monoclinic Zr2TiPdTe8 (Pm), freestanding sheet, 1L nanosheet by DFT-r2SCAN => density of states N(E) averaged over approximately EF ± 0.2 eV 0.279 states/eV per atom
KCaBrI2 (P21/m), (100) surface, 17.5 Å film by DFT-r2SCAN => mean nearest-neighbor separation 3.020 Å, slab thickness between the outermost nuclei 16.20 Å, min. internuclear distance 2.765 Å
triclinic Y5Ir2 (P-1), Cu dopant on an Ir site, 1/8 substitution by DFT-r2SCAN => substitutional energy 2.08 eV
monoclinic Ti6C5F (C2/m), O dopant on a C site (site 2 of 3), 1/20 substitution by DFT (LDA) => density of states N(E) averaged over approximately EF ± 0.4 eV 0.344 states/eV per atom
AuAg2Sn (I-4m2), (100) surface, 6.5 Å film by DFT-PBEsol => density of states N(E) averaged over approximately EF ± 0.2 eV 0.361 states/eV per atom
Cr3Si-type Mo3Sn, Au dopant on a Mo site, 1/24 substitution by DFT-r2SCAN => a-axis length 5.106 Å, mean distance between the dopant and its 14 nearest neighbours 2.998 Å, relative change in mean atomic volume 0.740 %
monoclinic Rb2ThSnS4 (P2/m), Cs dopant on a Rb site (site 2 of 2), 1/8 substitution by DFT-PBEsol => calculated widest band gap in the vicinity of the Fermi level 1.307 eV, calculated ε(lowest unoccupied) − ε(highest occupied) 1.307 eV
YNiSn (P31m), neutral Sn-on-Ni antisite (next to 6 Sn and 3 Y), 27-atom cell, from the pure elements by DFT-HSE06 (remark: doubtful: it includes the strain energy of another functional's geometry) => energy of formation 2.40 eV
NiCu2Al (P4/mmm), Ge substituting for Al, 1 in 8 by r2SCAN+SOC => density of states N(E) averaged over approximately EF ± 0.4 eV 0.418 states/eV per atom
double perovskite Sr2LuBiO6(010), 11.9 Å thick film by DFT-PBEsol => ionisation energy 5.62 eV
trigonal IrNi2Sb6 (P-31m), Co dopant on a Ni site, 1/6 substitution by DFT-HSE06 => density of states N(E) averaged over approximately EF ± 0.4 eV 0.292 states/eV per atom
LuYO4, (010)-oriented slab, thickness ≈ 7 Å, indices referred to the ordered cell by DFT-PBEsol => E_vac − E_CBM 1.56 eV
cubic Ba2AuP(110) (Fm-3m), 16.5 Å thick film by MS1 (remark: doubtful: it includes the strain energy of another functional's geometry) => specific surface energy 0.48 J/m²
hexagonal Ta4AuSiC2 (P-6m2), Cd dopant on an Au site, 1/4 substitution by vdW-DF-C09 => density of states N(E) averaged over approximately EF ± 0.4 eV 0.424 states/eV per atom
trigonal TaTi2C2Si (P-3m1) by DFT-HSE06 => density of states N(E) averaged over approximately EF ± 0.4 eV 0.213 states/eV per atom
hexagonal Au3Ag (P6_3/mmc) by DFT-r2SCAN (remark: doubtful) => density of states N(E) averaged over approximately EF ± 0.4 eV 0.223 states/eV per atom